Compound  Symmetry  Theory  Modulus of elasticity in shear [GPa]  Elastic modulus [GPa]
orthorhombic La3Cu4Sn4  Immm  r²SCAN  46  116
Chevrel-phase Li2Mo3S4  -  r²SCAN  44  110
tetragonal Li2NiHfO4  P4122  r2SCAN+U  80  198
trigonal K2Ba2Ni3TeO12  P-3m1  r2SCAN+U  22  59
Cu2MnN2  R-3m  r²SCAN  50  135
monoclinic Ba7Si21N32  Pm  r²SCAN  109  270
Ru8CuAl  P2/m  r²SCAN  161  405
MgAuAl  F-43m  r²SCAN  29.1  78.2
hexagonal Sc5Ge3  P63/mcm  r²SCAN  73  172
orthorhombic lithium aluminum ditelluride (LiAlTe2)  Pna21  r2SCAN+rVV10  14  37
triclinic U2V2O9(SeO4)2  P-1  r2SCAN+rVV10  19  46
tetragonal Cs2MgI2Cl2  I4/mmm  r²SCAN  7  18
trigonal RbLiNb2O4  P-3m1  r²SCAN  98  243
SbP4O12  P-1  r2SCAN+rVV10  18  47
cubic Sc3HfC3  Pm-3m  r2SCAN+rVV10  119  287
orthorhombic scandium digermanide (ScGe2)  Cmcm  LDA  69  167